AgNaClBr (R3m, No. 160) by PBEsol (remark: without LO-TO splitting) => ω_max(Γ) 168 1/cm
antiperovskite Ca3PbO (Pm-3m), +2% uniaxial strain along [110] by r²SCAN (remark: without LO-TO splitting) => ω_max(Γ) 301 1/cm